{"compound": "Sc3Pd4Ga2", "space_group": "C2/m", "method": "DFT-r2SCAN", "volume [Å³/atom]": 17}
{"compound": "V6Zn2C", "space_group": "P-62m", "method": "DFT-r2SCAN", "bulk modulus [GPa]": 177}
{"compound": "Ce2WN4", "space_group": "I4/mmm", "method": "DFT-r2SCAN", "log moment slope with log volume": 2.26, "hydrostatic bulk modulus [GPa]": 206}
{"compound": "MgPd6As4", "space_group": "P-6m2", "method": "DFT-r2SCAN", "interband ε2 (3 eV)": 11, "interband ε2 (5 eV)": 8.1}
{"compound": "RbNaOs2O8", "space_group": "C2/m", "method": "DFT-r2SCAN", "formation energy [eV/atom]": -1.3}
{"compound": "Ti2Ni5Rh", "space_group": "Pbam", "method": "DFT-r2SCAN", "mean Bader basin volume (Ti) [Å³]": 8.8, "mean Bader basin volume (Ni) [Å³]": 12.2, "mean Bader basin volume (Rh) [Å³]": 16.1}
{"compound": "FeNiP", "space_group": "P4/nmm", "method": "DFT-r2SCAN", "mean Bader basin volume (Fe) [Å³]": 9.4, "mean Bader basin volume (Ni) [Å³]": 10.7, "mean Bader basin volume (P) [Å³]": 14.0}
{"compound": "TiCrGe", "space_group": "P-62m", "method": "DFT-r2SCAN", "states at the Fermi level [per eV per atom]": 0.42}
{"compound": "Ba5Ca", "space_group": "Cmmm", "method": "DFT-r2SCAN", "site moments (Ca) [μB]": -0.08}
{"compound": "Y6SbS5", "space_group": "C2/m", "method": "DFT-r2SCAN", "electrons per atom (filled shells, Y 4d)": 2.1, "electrons per atom (filled shells, Sb 5s)": 1.4, "band centre from the Fermi level (filled shells, Sb 5s) [eV]": -10.23, "electrons per atom (filled shells, Sb 5p)": 3.9, "band centre from the Fermi level (filled shells, Sb 5p) [eV]": -3.03, "electrons per atom (filled shells, S 3p)": 4.7}
{"compound": "Ca2Si5N8", "space_group": "P2_1", "method": "DFT-r2SCAN", "nearest neighbours (Si–N) [Å]": 1.67, "nearest neighbours (Ca–N) [Å]": 2.40}
{"compound": "HfZrPtCu", "space_group": "Amm2", "method": "DFT-r2SCAN", "formation energy [eV/atom]": -0.7}
{"compound": "Y6As3PS2", "space_group": "C2/m", "method": "DFT-r2SCAN", "reflectance (450 nm) [%]": 31, "reflectance (550 nm) [%]": 25, "reflectance (633 nm) [%]": 23, "reflectance (650 nm) [%]": 22}
{"compound": "C15H16N2O2", "space_group": "P-1", "method": "r2SCAN+rVV10", "energy above hull [meV/atom]": 168, "cohesive energy [eV/atom]": 4.97, "density [g/cm³]": 1.33}
{"compound": "Pt5InSi", "space_group": "P4/mmm", "method": "DFT-r2SCAN", "bulk modulus [GPa]": 221}
{"compound": "RbGdMo2O8", "space_group": "P-3m1", "method": "DFT-r2SCAN", "electron effective mass [m_e]": 1.50}